Calculated properties

Within LDA + Kubo-Greenwood on PBEsol geometries, a random distribution of W on the Rh sublattice of Al1 Rh1 [#221] (11.8 defects per 100 lattice sites, i.e. 24% of the Rh sublattice, static lattice, directionally averaged) is found to have a residual resistivity of 151 μΩ cm and a residual resistivity per defect concentration of 13 μΩ cm per % of sites.